DFT-r2SCAN predicts that Sb substituting for Si at the Σ3 (111)[11̄0] symmetric tilt boundary in fluorite NiSi₂ (most stable site, one solute atom per 0.88 nm²) has a shortest Sb-Ni distance from the solute of 2.51 angstrom, a shortest Sb-Si distance from the solute of 2.52 angstrom, a Bader charge of the Sb solute of 0.17 e and a site volume of the Sb solute from Voronoi tessellation of 21.3 Å³.